| compound | space group | case | functional | remark | surface energy γ [J m⁻²] |
|---|---|---|---|---|---|
| MnZnS2 (manganese zinc sulfide) | P4/mmm | (110) surface plane, thickness t = 9.8 Å | r²SCAN | doubtful: it includes the strain energy of another functional's geometry | 0.29 |
| CdAl | R-3m | (10-10) surface, 6.0 Å film | PET-MAD-S 1.6 (machine-learned potential) | - | 0.65 |
| rutile VO2 (001) surface | - | thickness t = 4.2 Å | revPBE | doubtful: it includes the strain energy of another functional's geometry | 1.37 |
| θ-Al2Cu (100) surface | - | thickness t = 11.9 Å | AM05 | doubtful: it includes the strain energy of another functional's geometry | 1.73 |